Computed values

compound; case; method; remark; result
gaseous Zn(NHMe); name: (methylamido)zinc; G0W0@ωB97X-D3(BJ)//ωB97X-D3(BJ); not checked against measurements; "BE of occupied level 1 (levels counted from the highest, degeneracies grouped) 7.8 eV; BE of occupied level 2 (levels counted from the highest, degeneracies grouped) 8.3 eV; BE of occupied level 3 (levels counted from the highest, degeneracies grouped) 8.7 eV; BE of occupied level 4 (levels counted from the highest, degeneracies grouped) 11.4 eV; BE of occupied level 5 (levels counted from the highest, degeneracies grouped) 11.9 eV; BE of occupied level 6 (levels counted from the highest, degeneracies grouped) 13.8 eV"
gaseous ZrMe2; name: dimethylzirconium; G0W0@ωB97X-D3(BJ)//ωB97X-D3(BJ); "not checked against measurements; a ground state's spin is unsure"; "BE of occupied level 1 (levels counted from the highest, degeneracies grouped) 6.5 eV; BE of occupied level 2 (levels counted from the highest, degeneracies grouped) 6.5 eV; BE of occupied level 3 (levels counted from the highest, degeneracies grouped) 9.2 eV; BE of occupied level 4 (levels counted from the highest, degeneracies grouped) 9.7 eV; BE of occupied level 5 (levels counted from the highest, degeneracies grouped) 13.5 eV; BE of occupied level 6 (levels counted from the highest, degeneracies grouped) 21.2 eV"
gaseous Ga(NMe2); name: (dimethylamido)gallium; G0W0@ωB97X-D3(BJ)//ωB97X-D3(BJ); -; BE of occupied level 1 (levels counted from the highest, degeneracies grouped) 8.2 eV
gaseous RuCpMe(CO); name: carbonyl(cyclopentadienyl)(methyl)ruthenium; G0W0@ωB97X-D3(BJ)//ωB97X-D3(BJ); not checked against measurements; "BE of occupied level 1 (levels counted from the highest, degeneracies grouped) 7.8 eV; BE of occupied level 2 (levels counted from the highest, degeneracies grouped) 7.9 eV; BE of occupied level 3 (levels counted from the highest, degeneracies grouped) 8.3 eV; BE of occupied level 4 (levels counted from the highest, degeneracies grouped) 9.3 eV; BE of occupied level 5 (levels counted from the highest, degeneracies grouped) 10.2 eV; BE of occupied level 6 (levels counted from the highest, degeneracies grouped) 10.6 eV"
gaseous HiPr-amd; name: N,N'-diisopropylacetamidine; G0W0@ωB97X-D3(BJ)//ωB97X-D3(BJ); -; "BE of occupied level 1 (levels counted from the highest, degeneracies grouped) 8.2 eV; BE of occupied level 2 (levels counted from the highest, degeneracies grouped) 8.9 eV; BE of occupied level 3 (levels counted from the highest, degeneracies grouped) 11.0 eV; BE of occupied level 4 (levels counted from the highest, degeneracies grouped) 11.8 eV; BE of occupied level 5 (levels counted from the highest, degeneracies grouped) 12.2 eV; BE of occupied level 6 (levels counted from the highest, degeneracies grouped) 12.6 eV"
gaseous CoCp(C2Me2)(CO); name: (2-butyne)(carbonyl)(cyclopentadienyl)cobalt; G0W0@ωB97X-D3(BJ)//ωB97X-D3(BJ); not checked against measurements; "BE of occupied level 1 (levels counted from the highest, degeneracies grouped) 7.1 eV; BE of occupied level 2 (levels counted from the highest, degeneracies grouped) 7.4 eV; BE of occupied level 3 (levels counted from the highest, degeneracies grouped) 7.5 eV; BE of occupied level 4 (levels counted from the highest, degeneracies grouped) 7.8 eV; BE of occupied level 5 (levels counted from the highest, degeneracies grouped) 9.3 eV; BE of occupied level 6 (levels counted from the highest, degeneracies grouped) 9.4 eV"
gaseous NiMe; name: methylnickel; G0W0@ωB97X-D3(BJ)//ωB97X-D3(BJ); not checked against measurements; "BE of occupied level 1 (levels counted from the highest, degeneracies grouped) 7.6 eV; BE of occupied level 2 (levels counted from the highest, degeneracies grouped) 8.3 eV; BE of occupied level 3 (levels counted from the highest, degeneracies grouped) 8.9 eV; BE of occupied level 4 (levels counted from the highest, degeneracies grouped) 9.9 eV; BE of occupied level 5 (levels counted from the highest, degeneracies grouped) 10.0 eV; BE of occupied level 6 (levels counted from the highest, degeneracies grouped) 10.6 eV"
gaseous Co(SiCl3); name: (trichlorosilyl)cobalt; G0W0@ωB97X-D3(BJ)//ωB97X-D3(BJ); not checked against measurements; "BE of occupied level 1 (levels counted from the highest, degeneracies grouped) 8.7 eV; BE of occupied level 2 (levels counted from the highest, degeneracies grouped) 8.8 eV; BE of occupied level 3 (levels counted from the highest, degeneracies grouped) 9.1 eV; BE of occupied level 4 (levels counted from the highest, degeneracies grouped) 9.4 eV; BE of occupied level 5 (levels counted from the highest, degeneracies grouped) 10.1 eV; BE of occupied level 6 (levels counted from the highest, degeneracies grouped) 11.0 eV"
gaseous ReOF5; name: pentafluorooxorhenium; G0W0@ωB97X-D3(BJ)//ωB97X-D3(BJ); not checked against measurements; "BE of occupied level 1 (levels counted from the highest, degeneracies grouped) 14.8 eV; BE of occupied level 2 (levels counted from the highest, degeneracies grouped) 15.0 eV; BE of occupied level 3 (levels counted from the highest, degeneracies grouped) 15.5 eV; BE of occupied level 4 (levels counted from the highest, degeneracies grouped) 16.3 eV; BE of occupied level 5 (levels counted from the highest, degeneracies grouped) 17.0 eV; BE of occupied level 6 (levels counted from the highest, degeneracies grouped) 18.1 eV"
gaseous Bi(NH2)2; name: diamidobismuth; G0W0@ωB97X-D3(BJ)//ωB97X-D3(BJ); not checked against measurements; "BE of occupied level 1 (levels counted from the highest, degeneracies grouped) 7.0 eV; BE of occupied level 2 (levels counted from the highest, degeneracies grouped) 8.9 eV; BE of occupied level 3 (levels counted from the highest, degeneracies grouped) 9.3 eV; BE of occupied level 4 (levels counted from the highest, degeneracies grouped) 10.0 eV; BE of occupied level 5 (levels counted from the highest, degeneracies grouped) 10.5 eV; BE of occupied level 6 (levels counted from the highest, degeneracies grouped) 11.3 eV"
gaseous SeMe(NHMe); name: methyl(methylamido)selenium; G0W0@ωB97X-D3(BJ)//ωB97X-D3(BJ); -; "BE of occupied level 1 (levels counted from the highest, degeneracies grouped) 8.5 eV; BE of occupied level 2 (levels counted from the highest, degeneracies grouped) 9.4 eV; BE of occupied level 3 (levels counted from the highest, degeneracies grouped) 11.4 eV; BE of occupied level 4 (levels counted from the highest, degeneracies grouped) 13.2 eV; BE of occupied level 5 (levels counted from the highest, degeneracies grouped) 14.4 eV; BE of occupied level 6 (levels counted from the highest, degeneracies grouped) 14.5 eV"